DFT results

Na2LiBN2 in P42/mnm, #136 by r2SCAN -> crystal density 1.99 g/cc, E_coh per atom 3.92 eV/atom
BeF2 in Immm, #71 by r2SCAN -> crystal density 1.33 g/cc, formation energy with respect to competing phases 61 meV per atom, E_coh per atom 5.29 eV/atom; vs lab value: BeF2 (amorphous): density 1.986 g/cm³ (298 K); BeF2 (cristobalite): cohesive energy 4.94 eV per atom
CsGeI3 in R3m, #160 by r2SCAN -> crystal density 4.37 g/cc, E_coh per atom 2.60 eV/atom
Mg2NbN3 in C2/c, #15 by r2SCAN -> crystal density 4.91 g/cc, formation energy with respect to competing phases 32 meV per atom, E_coh per atom 5.25 eV/atom
LiSmSb2 in I4/mmm, #139 by r2SCAN -> crystal density 6.55 g/cc, total DOS at the Fermi energy 0.153 per eV per atom
MnNi3H in Pm-3m, #221 by PBE -> crystal density 8.03 g/cc, formation energy with respect to competing phases -2 meV per atom, E_coh per atom 4.17 eV/atom, total DOS at the Fermi energy 0.79 per eV per atom
ordered TaTe0.5Se1.5 in P3m1, #156 by rev-vdW-DF2 -> crystal density 8.61 g/cc, formation energy with respect to competing phases 26 meV per atom, total DOS at the Fermi energy 1.05 per eV per atom
Zr6Fe8Co14Al in Fm-3m, #225 by r2SCAN -> crystal density 7.79 g/cc, formation energy with respect to competing phases 93 meV per atom, E_coh per atom 5.07 eV/atom, total DOS at the Fermi energy 0.84 per eV per atom
RbCaAs in P4/nmm by r2SCAN+rVV10 -> crystal density 3.23 g/cc, formation energy with respect to competing phases -90 meV per atom, E_coh per atom 3.08 eV/atom
CaScGeSi in Pmmn, #59 by PBE -> crystal density 3.62 g/cc, E_coh per atom 4.26 eV/atom, total DOS at the Fermi energy 0.43 per eV per atom
RbNbO3 in I-43m, #217 by r2SCAN+rVV10 -> crystal density 5.58 g/cc, E_coh per atom 5.99 eV/atom
KIF4 in I4/mcm, #140 by PBE -> crystal density 3.25 g/cc, E_coh per atom 3.09 eV/atom
μ-Nb7Ni6 by r2SCAN -> crystal density 8.95 g/cc, formation energy with respect to competing phases -6 meV per atom, E_coh per atom 5.82 eV/atom, total DOS at the Fermi energy 0.95 per eV per atom
Ba2SnTeS2 in Cm, #8 by r2SCAN+rVV10 -> crystal density 4.78 g/cc, formation energy with respect to competing phases 59 meV per atom, E_coh per atom 4.43 eV/atom
Zr2CuAl3 in R-3m, #166 by r2SCAN -> crystal density 5.35 g/cc, formation energy with respect to competing phases -28 meV per atom, E_coh per atom 4.91 eV/atom, total DOS at the Fermi energy 0.52 per eV per atom
CrWF6 in I4/m, #87 by r2SCAN+U -> crystal density 4.93 g/cc, formation energy with respect to competing phases 24 meV per atom
BiAuI4 in P2/m, #10 by PBE -> crystal density 5.73 g/cc, formation energy with respect to competing phases 127 meV per atom, E_coh per atom 2.02 eV/atom
BaHfCl6 in R-3, #148 by PBE -> crystal density 3.36 g/cc, E_coh per atom 4.26 eV/atom
Li3MgMn2N3 in Imm2, #44 by r2SCAN+rVV10 -> crystal density 3.55 g/cc, formation energy with respect to competing phases 85 meV per atom, E_coh per atom 3.72 eV/atom
Cs2RbRhF6 in Fm-3m, #225 by r2SCAN -> crystal density 4.77 g/cc, formation energy with respect to competing phases -28 meV per atom, E_coh per atom 3.92 eV/atom
VP2O7 in Fdd2, #43 by r2SCAN+U -> crystal density 2.91 g/cc, formation energy with respect to competing phases 28 meV per atom
NdMg7 in Pmmn by PBE -> crystal density 2.65 g/cc, formation energy with respect to competing phases 8 meV per atom, total DOS at the Fermi energy 0.48 per eV per atom
Cs2ReCl6 in Fm-3m by r2SCAN -> crystal density 3.96 g/cc, formation energy with respect to competing phases -177 meV per atom, E_coh per atom 3.51 eV/atom
Sr2CoO4 in I4/mmm by r2SCAN+U -> crystal density 5.38 g/cc, formation energy with respect to competing phases 6 meV per atom, total DOS at the Fermi energy 0.09 per eV per atom